Simulation summary

ThCr2Si2-type GdIr<sub>2</sub>Si<sub>2</sub> / r2SCAN / maximum on-site magnetic moment: 7.11 μ_B / magnetisation μ<sub>0M</sub>: 0.00 T / Fermi-level spin polarization magnitude: 0.00 % / FM stabilisation energy against the most favourable competing order: -28 meV per magnetic atom
Ba<sub>3</sub>C<sub>11</sub>O<sub>2</sub> (C2/m, #12) / r2SCAN (remark: the magnetic order is undecided) / maximum on-site magnetic moment: 0.02 μ_B / magnetisation μ<sub>0M</sub>: 0.02 T / Fermi-level spin polarization magnitude: 12 %
Sc<sub>7</sub>As<sub>3</sub>Se (P4/nmm, #129) / r2SCAN (remark: the magnetic order is undecided) / maximum on-site magnetic moment: 0.29 μ_B / magnetisation μ<sub>0M</sub>: 0.06 T / Fermi-level spin polarization magnitude: 12 % / FM stabilisation energy against the most favourable competing order: 0.0 meV per magnetic atom
MnTiO<sub>4</sub> (P2<sub>1</sub>/m, #11) / r2SCAN+U (remark: the magnetic order is undecided) / maximum on-site magnetic moment: 2.65 μ_B / magnetisation μ<sub>0M</sub>: 0.00 T / FM stabilisation energy against the most favourable competing order: 0.0 meV per magnetic atom
Cu4NiGa3Te8 (P2) / r2SCAN / maximum on-site magnetic moment: 0.78 μ_B / magnetisation μ<sub>0M</sub>: 0.00 T / Fermi-level spin polarization magnitude: 0.00 % / FM stabilisation energy against the most favourable competing order: -37 meV per magnetic atom
GdSn22SbO48 (Cm) / r2SCAN (remark: the magnetic order is undecided) / maximum on-site magnetic moment: 6.81 μ_B / magnetisation μ<sub>0M</sub>: 0.09 T / FM stabilisation energy against the most favourable competing order: 0.0 meV per magnetic atom
ScCo2Ge (Fm-3m) / r2SCAN / maximum on-site magnetic moment: 1.16 μ_B / magnetisation μ<sub>0M</sub>: 0.00 T / Fermi-level spin polarization magnitude: 0.00 % / FM stabilisation energy against the most favourable competing order: -33 meV per magnetic atom
FeIn<sub>2</sub>GaO<sub>6</sub> (R3, #146) / r2SCANh / maximum on-site magnetic moment: 3.98 μ_B / magnetisation μ<sub>0M</sub>: 0.00 T / FM stabilisation energy against the most favourable competing order: -4 meV per magnetic atom
Fe<sub>2</sub>CoAs (F-43m, #216) / r2SCAN / maximum on-site magnetic moment: 2.93 μ_B / magnetisation μ<sub>0M</sub>: 1.51 T / Fermi-level spin polarization magnitude: 58 % / FM stabilisation energy against the most favourable competing order: 150 meV per magnetic atom
CoPd<sub>5</sub> (Cmmm, #65) / r2SCAN / maximum on-site magnetic moment: 2.36 μ_B / magnetisation μ<sub>0M</sub>: 0.53 T / Fermi-level spin polarization magnitude: 53 % / FM stabilisation energy against the most favourable competing order: 61 meV per magnetic atom
Sc<sub>13</sub>Zr<sub>2</sub>N<sub>16</sub> (I4/mmm, #139) / r2SCAN (remark: the magnetic order is undecided) / maximum on-site magnetic moment: 0.12 μ_B / magnetisation μ<sub>0M</sub>: 0.03 T / Fermi-level spin polarization magnitude: 63 %
Fe2Ga (I4/mmm) / r2SCAN / maximum on-site magnetic moment: 2.67 μ_B / magnetisation μ<sub>0M</sub>: 1.57 T / Fermi-level spin polarization magnitude: 2 % / FM stabilisation energy against the most favourable competing order: 75 meV per magnetic atom